Q: What does PET-MAD-S 1.6 (machine-learned potential) give for the (11-20) face of rhombohedral ordered Cd0.2Zn0.8S0.8Se0.2 (space group R3m) (7.8 Å thick film)?
A: The surface energy is 0.45 J m⁻².